amorphous SiO₂ slab bearing 4.1 OH per square nanometer of surface, band of the Si-O stretch of O bonded to Hf and Si (mixed with the bend of OH bonded to Hf and Si; motion of the slab's own bonds; the lower in wavenumber of 2 such; one mode per cell) at the reacting site before the step O-H* + (O)2HfCl2* → (O)3HfCl* + HCl (earlier: HfCl4 binds at O-H and loses Cl as HCl, then the grafted group loses Cl as HCl to another O-H), cell area 1.5 nm² by rev-vdW-DF2 (remark: such values missed their lab check in r2SCAN+rVV10; one small patch, and a learned potential made the glass) → band position (harmonic approximation) 986 cm⁻¹
Ti(HCl)CpN adsorbed on N/Ti-terminated TiN(100) by rev-vdW-DF2 (remark: some starts fell apart, so it may be short-lived) → largest Ti-C bond length inside the adsorbate 2.54 Å, longest C-C bond length in the adsorbate 1.43 Å, Ti-Cl bond length of the adsorbed species 2.51 Å, Cl-H bond length of the adsorbed species 1.31 Å, Ti-N bond length of the adsorbed species 1.62 Å
gas-phase reaction Zr(NEtMe)(OMe)3 → Zr(NEtMe)(OMe)2 + OMe by CCSD(T)//PBE0-D3(BJ) (remark: not checked against measurements) → bond dissociation enthalpy at 298 K 471.3 kJ mol⁻¹
amorphous phase of In-Ga-Zn-O with 2:1:2 cation stoichiometry, Zn atom (bonded to 4 O; 3.50 Å from the defect) at an O vacancy (charge 0; the missing O was bonded to 1 In and 2 Ga; nearest metals Ga at 1.2 Å, In at 1.9 Å, Ga at 2.1 Å, Ga at 3.3 Å and Zn at 3.4 Å) by HSE06 on r2SCAN geometries (remark: such values missed their lab check; a learned potential made the glass; it may ionize in a larger cell) → ⁶⁷Zn quadrupolar coupling constant C_Q 16.0 MHz
MoHfP (P6̄2m, No. 189), r2SCAN-optimized geometry by HSE06 + Boltzmann transport with a constant mean free path (remark: the same calculation in r2SCAN missed its lab check; the mean Hall coefficient's sign depends on the scattering that is assumed; so anisotropic that a polycrystal's value can lie far from the mean) → ordinary Hall coefficient for B ∥ a and ωcτ ≪ 1 at 295 K (RH < 0 for electrons) 5.17 ×10⁻¹⁰ m³/C, ordinary weak-field Hall coefficient at 295 K with the field along the c axis (negative for electron-like carriers) -7.15 ×10⁻¹⁰ m³/C, ordinary Hall effect (OHE) coefficient averaged over orientations at 295 K (weak field, negative for electrons) 1.06 ×10⁻¹⁰ m³/C
AlN(101̄0) with one NH₂ on each surface Al atom and one H on each surface N atom, C atom (in C4H10Al; bonded to 3 H and C; one of 2 alike) of the adsorbed product of the step N-H* + AlEt3 → N-AlEt2* + C2H6, surface concentration Γ = 1.08 nm⁻² by HSE06 ΔSCF on r2SCAN+rVV10 geometries (remark: its lab check passed, but had no case like this; the product may have lower forms) → C 1s core-level binding energy (CLBE, from the surface's pre-adsorption vacuum level, aligned to one measured peak) 288.96 eV
pre-reaction complex of the gas-phase ligand exchange SnCl₄ + AlI₃ → SnCl₃I + AlClI₂, spin multiplicity 1 by PBE0-D3(BJ)//ωB97X-D3(BJ) (remark: not checked against measurements) → ΔH(298 K) relative to separated reactants -36.0 kJ mol⁻¹
the gas-phase ion-pair formation e⁻ + MoCp2(NH2) → MoCp2⁺ + NH2⁻ + e⁻ by r2SCAN-D4//ωB97X-D3(BJ) (remark: not checked against measurements) → Eth (thermochemical, 0 K) 7.60 eV
amorphous phase of In-Ga-Zn-O with 1:3:2 cation stoichiometry, Zn atom (neighbours O at 2.01, 2.01, 2.09, 2.10 and 2.21 Å; nearest metal Ga at 2.88 Å; 2.74 Å from the defect) at an O vacancy (charge +2; the missing O was bonded to 2 In and 1 Zn; nearest metals In at 2.2 Å, In at 2.5 Å, Zn at 2.7 Å, Ga at 3.4 Å and Ga at 3.5 Å) by HSE06 ΔSCF on r2SCAN geometries (remark: not checked against measurements; a learned potential made the glass; includes a lasting rearrangement of the glass; without the cell's charged background, about 0.2 eV higher per unit of positive charge) → EB(Zn 2p) − ⟨EB(Zn 2p, defect-free film)⟩ 0.33 eV
Sn-doped m-Hf₀.₅Zr₀.₅O₂ (P21/c), 12.5 cat% Sn, zero external stress, random alloy modelled by one Hf₁₄Zr₁₄Sn₄O₆₄ SQS by PBEsol (remark: not checked against measurements) → pseudocubic lattice parameter, shortest axis 5.114 Å, pseudocubic lattice parameter bpc, with apc ≤ bpc ≤ cpc 5.181 Å, long-axis lattice parameter of the pseudocubic cell 5.299 Å
Sc3P (Pnma), axes c < a < b by r²SCAN → a-axis length 6.787 Å, lattice parameter b 8.435 Å, c 5.769 Å
CpH adsorbed on N-terminated ε-TaN(10-11) by rev-vdW-DF2 (remark: this method missed its lab check) → adsorption energy E_ads (negative = bound) -2.67 eV, ΔEf [CH₄(g)/H₂(g) reference] 3.33 eV